First-principles data

ZrC (space group Fm-3m), Ti migration by the interstitial mechanism / r2SCAN / net Bader charge of the Ti atom in the transition state: 1.17 e / local magnetic moment on Ti in the transition state: 0.45 μ_B / relaxation volume at the saddle point: 22.0 Å³ / minimum Ti-C distance at the transition state: 1.94 Å / minimum Ti-Zr distance at the transition state: 2.24 Å
gaseous Pt(CO)2(thf), name: dicarbonyl(tetrahydrofuran)platinum / binary-encounter-Bethe (BEB) theory on Hartree-Fock orbitals with an ωB97M-V threshold (remark: not checked against measurements) / total electron-impact ionization cross section at 70 eV: 22.1 Å² / total electron-impact ionization cross section at 100 eV: 22.1 Å² / total electron-impact ionization cross section at 200 eV: 18.4 Å² / total electron-impact ionization cross section at 500 eV: 11.2 Å² / total electron-impact ionization cross section at 1000 eV: 6.88 Å²
inward diffusion of F at the Al-terminated NiAl(100) surface, the most weakly bound atom of an adsorbed layer of 10.6 F atoms/nm² (7 per cell), with the others left on the surface, from its most stable site on the surface to that up to 2.15 Å deep / r2SCAN+rVV10 on rescaled rev-vdW-DF2 geometries (remark: not checked against measurements; metastable, as a structure with a displaced host atom lies lower; a lower minimum on the outer side makes the barrier from there higher; the saddle leads to a state with a displaced host atom) / overall classical barrier height (ZPE excluded): 2.14 eV
4H-SiC (space group P6$_{3}$mc), V$_{Si}$-V$_{C}$, energetically preferred configuration in each charge state / HSE06 (remark: the spin is unsure; its two charges lie on unlike sites or axes; not checked against measurements) / transition level ε(0/−) measured from the VBM: 2.00 eV / pressure derivative of the (0/-1) level position above the valence-band maximum: 6 meV/GPa / pressure derivative of the (0/-1) level depth below the conduction-band minimum: -3 meV/GPa
clean C54-TiSi$_{2}$(001), N atom (bonded to H, and to 2 Si and 2 Ti of the surface) of intact adsorbed NH, areal coverage of 0.64 per square nanometer / r2SCAN on r2SCAN+rVV10 geometries (remark: the thin slab distorts; the surface is metastable, as it has a lower form) / Bader charge on N in the ground state: -2.00 e / final-state Bader charge of N, including the core-hole charge: -1.65 e / Bader electron gain ΔN of the adsorbate in response to core ionization (overestimates the transferred charge): 0.44
solid Os(C16H20) (C16H20 has SMILES CC(C)(c1ccc[cH-]1)C(C)(C)c1ccc[cH-]1), molecular crystal, space group P21/c, Z = 12 in the primitive cell, hypothetical structure based on the Ru analogue / PBE0-D4//rev-vdW-DF2 (remark: the same calculation in rev-vdW-DF2 missed its lab check on differences between like compounds) / static sublimation energy without vibrational contributions: 99.2 kJ mol⁻¹ / ΔH$_{sub}$(298 K) estimated as ΔE$_{static}$ − 2RT: 94.2 kJ mol⁻¹ / dispersion component (D4) of the static energy of sublimation: 106.7 kJ mol⁻¹
Ge–Ge bond scission by OH⁻ in water for the germanium model cluster Ge(OH)$_{2}$F–GeH$_{3}$, associative pathway, 3 additional explicit waters, etchant concentration 1 mol/L / PBE0-D3(BJ)/SMD//B3LYP-D4 (remark: this method missed its lab check; ωB97M-V's barriers for Ge and SiGe are far above those from measured etch rates) / Gibbs free energy barrier at 25 °C (largest rise from the reactants or any preceding minimum): 84.4 kJ mol⁻¹ / log10 of the Eyring rate constant per bond (s⁻¹) at 25 °C and 1 M etchant: -2.0
bare, unpassivated (100) TiN, Ti atom (in Cl3Ti; bonded to 3 Cl, and to N and Ti of the surface) of the adsorbed product of the step TiCl4 → TiCl3* + Cl*, areal coverage of 0.86 per square nanometer / r2SCAN ΔSCF on r2SCAN+rVV10 geometries (remark: its lab check passed, but had no case like this; not fully relaxed in its magnetic state; the product may have lower forms; may include a change of magnetic state; less sure for a transition metal in a compound) / Ti 2p3/2 binding energy shift relative to the substrate peak: -1.03 eV / core-hole screening contribution to the Ti 2p3/2 BE shift relative to the substrate signal: -1.14 eV
MgO, Al$_{i}$ defect, in the most stable geometry along its diffusion pathway / PBEsol (remark: not checked against measurements) / relaxation volume at charge +1, Fermi level at the top of the valence band: 29.9 Å³ / relaxation volume of the defect with charge +1, electron chemical potential at the CBM: 39.6 Å³
Ti$_{2}$AlN (space group P6$_{3}$/mmc), Sn$_{i}$ defect / r2SCAN (remark: not checked against measurements; it pushes an atom of Al off its site) / heat of solution of Sn from bulk tin: 2.16 eV
Si$_{2}$Cl$_{6}$ on Co/Si-terminated CoSi(100) with 2.6 preadsorbed CH$_{2}$CHCH$_{2}$ per nm², lateral cell area: 1.17 nm² / RPBE//rev-vdW-DF2 (remark: the same calculation in rev-vdW-DF2 missed its lab check on clean surfaces; it may split as it lands; an adsorbed state may be short-lived) / adsorption energy relative to that on the clean surface (positive = destabilized): 0.71 eV
Si(100)-p(2×2) (clean, buckled dimers), C atom (in C6H18N3Ti; bonded to 3 H and N; C-N 1.48 Å) of the adsorbed product of the step Ti(NMe2)4 → Ti(NMe2)3* + NMe2*, areal coverage of 0.85 per square nanometer / HSE06 ΔSCF on r2SCAN+rVV10 geometries (remark: its lab check passed, but had no case like this; the product may have lower forms) / binding energy E$_{b}$ of the carbon 1s level with respect to the vacuum level of the surface without adsorbates (calibrated to one measured line): 291.29 eV